Simulation summary

Ge(111) whose top-layer Ge atoms each carry one F, etch step (*Ge)GeF3 + HCl(g) → *GeH + GeClF3(g) (HCl breaking the last Ge-Ge back bond; once the site has reacted with 2 F2), simulation cell with a 1.25 nm² cross-section parallel to the surface / RPBE//r²SCAN+rVV10 (remark: r2SCAN+rVV10 missed its lab check on barriers; an adsorbed atom starts beneath the surface; other bonds change too) / E_a from the adsorbed state: 1.98 eV / saddle-point energy relative to the separated reactants: 2.29 eV / reverse barrier from the adsorbed products: 2.01 eV / overall barrier including desorption (largest rise from any state to a later one): 2.29 eV
Ca₅Zr₄O₁₃ in the Ruddlesden-Popper structure, zero stress, Cmc2_1, axes of the ideal Ruddlesden-Popper cell with a ≤ b, single-domain, 0 K, clamped strain / DFT (PBEsol) (remark: not checked against measurements) / dielectric constant along c between fields of ±1 MV/cm: 30.7 / induced polarization along c at 1 MV/cm: 2.63 μC cm⁻² / energy-storage density W at E = 1 MV/cm (E ∥ c): 1.31 J/cm³
RuO2 (space group P42/mnm), P trapped at a vacancy of O, P next to 3 O, host Ru displaced off the lattice sites / PBEsol on rescaled r²SCAN geometries (remark: not checked against measurements; run without spin, though r2SCAN would give the crystal moments) / binding energy E_b between the vacancy and the P interstitial (zero-point vibrations omitted, positive if binding is favourable): 2.05 eV / P–vacancy binding energy (relative to interstitial P, positive for attraction, with r2SCAN ZPE correction): 2.06 eV
the reaction CH3OH* → CH3O* + H* on Ru(0001) precovered with 5.9 Cl per nm², 1.02 nm² cell / harmonic transition-state theory on r²SCAN+rVV10//rev-vdW-DF2 (remark: the same calculation in rev-vdW-DF2 missed its lab check on clean surfaces' barriers) / lg(k_fwd/s⁻¹) at 200 °C: 3.9 / lg(k_fwd/s⁻¹) at 300 °C: 5.6 / lg(k_fwd/s⁻¹) at 400 °C: 6.8 / log10 of the backward rate constant in site⁻¹ s⁻¹ at 300 °C and unit coverages: 5.1
amorphous In-Zn-O with In:Zn = 5:1, O atom (bonded to 4 In; 2.69 Å from the defect) at interstitial H (charge -1; as H on metal; nearest metals In at 1.8 Å, In at 1.9 Å, In at 3.0 Å, In at 3.5 Å and Zn at 3.6 Å) / r2SCAN meta-GGA (remark: not checked against measurements; a learned potential made the glass; usually not the lowest form at this charge; without the cell's charged background, about 0.2 eV higher per unit of positive charge; with the core hole its sign may differ) / O 1s binding energy shift in the initial-state approximation, relative to the O mean in the pristine film: 0.43 eV / defect-induced initial-state shift in the O 1s binding energy of the same atom: -0.04 eV
(La, Ga) co-substituted perovskite BaTiO₃ (2 La on Ba sites and 2 Ga on Ti sites per 8 formula units), single SQS, zero stress, Cm, pseudocubic a ≤ b ≤ c, monodomain, 0 K, clamped / r²SCAN+rVV10 with PBEsol's Born charges and ε∞ (remark: this method missed its lab check; the cell is polar, so this may be a frozen ferroelectric's response) / lowest eigenvalue of ε(0): 54.6 / principal static dielectric constant ε_2 (ε_1 ≤ ε_2 ≤ ε_3): 69.8 / largest eigenvalue of the static dielectric tensor: 228
thermal ALD cycle Ti(C₆H₆)₂ → purge → Si₂H₆ → purge for Ti₅Si₃ on the Si/Ti-terminated (0001) surface of Ti₅Si₃, doses: 10 Pa for 2 s then 100 Pa for 10 s, with 5 s purges / a mean-field microkinetic model on optB88-vdW//rev-vdW-DF2 (worse than guessing on published processes) (remark: this model missed its lab check; growth from the precursor alone may be false; the model has no sink for the precursor's carbon, so any that stays limits growth; no growth of Ti5Si3; that may be false, as this functional puts deposition too far uphill; not yet steady) / net Si growth per cycle at 200 °C: 0.013 atoms/nm² / net Ti growth per cycle at 200 °C: 0.0063 atoms/nm²
Ti3SiC2 (space group P63/mmc), Fe on Ti's site, the lowest of the inequivalent sites / PBEsol on r²SCAN geometries (remark: not checked against measurements) / defect formation energy of dissolved Fe, chemical potentials fixed by bulk Fe and bulk Ti: 2.35 eV
Si₂CN₄ (space group Aea2), Cu in an interstitial position / r2SCAN meta-GGA / Bader charge of the Cu atom in charge state +2: 1.03 e / Bader charge of the Cu atom in charge state +1: 0.71 e / Bader charge of the Cu atom in charge state -1: 0.63 e / Bader charge of the Cu atom in charge state -2: 0.54 e / Bader charge of the Cu atom in charge state -3: 0.37 e
CoSi₂ (space group Fm-3m), vacancy-mediated Pd diffusion, starting from an Pd_Si–V_Si pair, whose minimum-energy arrangement puts Pd on the Co sublattice / r2SCAN meta-GGA (remark: not checked against measurements; a structure wasn't relaxed in its final electronic state; the host rearranges differently round the pair and the lone vacancy) / vacancy–solute binding energy, positive for attraction: 0.90 eV
substrate-free ZrO₂ film 6 cation layers thick, cut parallel to the (010) plane of the non-polar Pbcn crystal, indexing cell 5.0 Å × 5.6 Å × 5.2 Å, H₂O uptake of 2 per 26 Å² per side / r²SCAN on r²SCAN+rVV10 geometries (remark: the same calculation in r2SCAN+rVV10 missed its lab check; the Pbcn crystal isn't quite a minimum; the bare film is only metastable; it may have no barrier to the lower form; only metastable) / reaction energy per H₂O taken up by the bare film (negative if exothermic): -2.173 eV
short-circuited RhAl(001)/Al₀.₆₇Sc₀.₃₃N(0001)/RhAl(001) capacitor with a wurtzite film and Rh-terminated electrodes, 8 cation planes thick, ordered alloy with zigzag chains of the rarer cation, CsCl-type RhAl strained to fit the film, abrupt single-domain model, polarized from bottom to top, with one N moved from the film's outermost layer into the electrode at the top interface, one per 83 Å², neutral cell / r²SCAN+rVV10 (remark: not checked against measurements; the electrode is strained by up to 5.3%) / minimum vacancy–scandium separation after structural relaxation: 2.29 angstrom / minimum vacancy–rhodium separation after structural relaxation: 1.64 angstrom / minimum vacancy–aluminum separation after structural relaxation: 1.96 angstrom / distance from the moved N to the nearest Rh after relaxation: 2.09 angstrom / distance from the moved N to the nearest Al after relaxation: 1.96 angstrom
quartz-type GeO₂, Y substituting for Ge adjacent to F substituting for O, +1 charge state, S = 1/2, symmetry close to C1 / r²SCAN on HSE06 geometries / total net spin on fluorine atoms: 0.00 electrons / total net spin on germanium atoms: -0.01 electrons / total net spin on oxygen atoms: 1.02 electrons / total net spin on yttrium atoms: -0.01 electrons
clean (-111) surface of HfO₂ in the monoclinic phase, band of the torsion of CH3 bonded to N (mixed with the skeletal bend at N bonded to two C and Hf; the 2nd highest in wavenumber of 3 such; one mode per cell) at the reacting site after the step SiMe2(NMe2)2 → SiMe2(NMe2)* + NMe2*, cell covering 1.3 square nanometres / r²SCAN+rVV10 (remark: the product may have lower forms) / weight of the assigned motion in the band: 28 %
N_O near the a-Al₂O₃/a-In₃GaZn₂O₈ interface, z = 6.9 Å into a-In₃GaZn₂O₈ (z = 0 at interface 1), bonding neighbors: 1 Ga, 1 In, 2 Zn / r2SCAN meta-GGA (remark: one site in one model; shallow levels aren't counted; includes a wider rearrangement of the stack; a more oxidized form may be more stable) / stable charge state q at E_F = E_V (amorphous In₃GaZn₂O₈): 5 e / q at E_F = E_CBM of amorphous In₃GaZn₂O₈: -1 e
solid W(C5H4tBu)2H2, molecular crystal, space group P-1, 2 formula units per primitive cell, hypothetical packing copied from the Mo analogue / PBE0-D4//rev-vdW-DF2 (remark: the same calculation in rev-vdW-DF2 missed its lab check on differences between like compounds) / ΔH_sub(298 K): 100.7 kJ/mol
α-BeO, H in an interstitial position adjacent to a vacant Be site, charge 0, C1 symmetry, local vibrational mode: the only one, mainly a stretch of O-H / r2SCAN meta-GGA (remark: a nearby empty level may soften the modes too much) / H→D isotope shift of the defect's harmonic vibrational frequency: -915.2 1/cm / ν(H)/ν(D) (harmonic, H → D at the defect): 1.374 / harmonic isotopic shift on replacing ¹⁶O with ¹⁸O at a site 0.99 Å from the defect's H: -10.7 1/cm
single F atom on free-standing graphene with a divacancy whose 4 edge carbons are substituted by N / r²SCAN+rVV10 (remark: the atom probably desorbs more easily than it passes) / zero-point-energy correction to the through-sheet barrier measured from the adsorption minimum: 0.01 eV
low-density amorphous InGaZnO₄ (5.24 g/cm³), O atom (neighbours Ga at 1.83 Å (which has 4 O), In at 1.99 Å (4 O), Zn at 2.04 Å (4 O); 2.85 Å from the defect) at an O vacancy (charge 0; the missing O was bonded to 2 In and 1 Zn; nearest metals In at 1.8 Å, Zn at 2.1 Å, In at 2.5 Å, Ga at 3.1 Å and Ga at 3.6 Å) / r²SCAN with half a core hole (remark: such values missed their lab check; a learned potential made the glass) / O K-edge absorption onset shift relative to the same atom without the defect: -0.69 eV / O K-edge XAS spectral centroid relative to that of the same atom in the absence of the defect: -0.10 eV
amorphous Ga-Zn oxide (Ga:Zn = 2:1), O atom (bonded to 2 Ga and 1 Zn; 1.74 Å from the defect) at interstitial H (charge -1; as a hydroxyl; nearest metals Zn at 2.4 Å, Ga at 2.4 Å, Ga at 2.4 Å, Zn at 2.5 Å and Ga at 2.6 Å) / LAK on r²SCAN geometries (remark: such values missed their lab check; a learned potential made the glass; metals trap two of the electrons; includes a lasting rearrangement of the glass; the sign means little, as η is near 1) / C_Q(¹⁷O): -3.68 MHz
a single Ge adatom on bare NiSi(010), in the setting Pnma, whose b is the shortest axis / RPBE (remark: not checked against measurements; probably depends on the cell's size; the thin slab distorts; the surface is metastable, as it has a lower form) / adsorption energy relative to the free atom (negative = bound): -4.070 eV
outward diffusion of B at the Mo(111) surface, 1.9 B atoms/nm², from its most stable site up to 2.15 Å deep to that on the surface / rev-vdW-DF2 + harmonic transition-state theory (remark: not checked against measurements; a host atom moved far off its site; a whole plane shifted sideways, so it may depend on the slab's size) / log₁₀(k/s⁻¹) at 200 °C: -3.5 / log₁₀(k/s⁻¹) at 300 °C: -0.7 / log₁₀(k/s⁻¹) at 400 °C: 1.2
amorphous oxide with a metal composition of In:Ga:Zn = 10:1:1, O atom (bonded to 4 In; 3.27 Å from the defect) at interstitial H (charge -1; as a hydroxyl; nearest metals Ga at 2.7 Å, Zn at 2.7 Å, In at 2.8 Å, In at 3.0 Å and In at 3.2 Å) / r2SCAN meta-GGA (remark: such values missed their lab check; a learned potential made the glass; it may ionize in a larger cell; metals trap two of the electrons, and in HSE06 such forms are almost never as stable as charge +1; includes a lasting rearrangement of the glass) / C_Q(¹⁷O): 2.53 MHz / η_Q: 0.52
amorphous In-Ga-Zn oxide (In:Ga:Zn = 1:2:1), O atom (bonded to 1 In and 3 Zn; 2.29 Å from the defect) at an O vacancy holding two H (charge +2; as one H on metal and a hydroxyl; the missing O was bonded to 2 Ga and 1 Zn; nearest metals Ga at 1.6 Å, Zn at 2.7 Å, Ga at 2.8 Å, Ga at 2.8 Å and Ga at 3.1 Å) / LAK on r²SCAN geometries (remark: such values missed their lab check; a learned potential made the glass) / C_Q(¹⁷O): -2.50 MHz